Computed values

PBE0-D3(BJ)//ωB97X-D3(BJ) run on gas-phase dissociative electron attachment e⁻ + InMe(SH) → InMe + SH⁻ (remark: not checked against measurements) finished: reaction threshold energy from thermochemistry at 0 K = -0.28 eV
ωB97M-V//ωB97X-D3(BJ) run on gas-phase ion-pair formation e⁻ + Te(iPr)2 → Te(iPr)⁻ + iPr⁺ + e⁻ (remark: not checked against measurements) finished: reaction threshold energy from thermochemistry at 0 K = 7.54 eV
B2GP-PLYP-D3(BJ)//ωB97X-D3(BJ) run on gas-phase dissociative electron attachment e⁻ + PO(OMe) → P(OMe) + O⁻ (remark: not checked against measurements) finished: reaction threshold energy from thermochemistry at 0 K = 5.66 eV
r²SCAN-D4//ωB97X-D3(BJ) run on gas-phase ion-pair formation e⁻ + SiMe(OH)2 → Si(OH)2⁺ + CH3⁻ + e⁻ (remark: not checked against measurements) finished: reaction threshold energy from thermochemistry at 0 K = 10.75 eV
r²SCAN-D4//ωB97X-D3(BJ) run on the gas-phase dissociative electron attachment e⁻ + CH2(SiMe3)2 → CH2SiMe3 + SiMe3⁻, parent molecule: bis(trimethylsilyl)methane (remark: not checked against measurements) finished: reaction threshold energy from thermochemistry at 0 K = 2.92 eV
ωB97M-V//ωB97X-D3(BJ) run on gas-phase DEA reaction RuCl(CO) + e⁻ → Ru(CO) + Cl⁻ (remark: not checked against measurements; a ground state's spin is unsure) finished: reaction threshold energy from thermochemistry at 0 K = -0.01 eV
B2GP-PLYP-D3(BJ)//ωB97X-D3(BJ) run on the gas-phase dissociative electron attachment e⁻ + W(OMe)3 → W(OMe)2⁻ + OCH3 (remark: not checked against measurements) finished: reaction threshold energy from thermochemistry at 0 K = 3.79 eV
CCSD(T)//ωB97X-D3(BJ) run on gas-phase ion-pair formation e⁻ + SiMeCl2 → SiMeCl⁺ + Cl⁻ + e⁻ (remark: not checked against measurements) finished: reaction threshold energy from thermochemistry at 0 K = 8.40 eV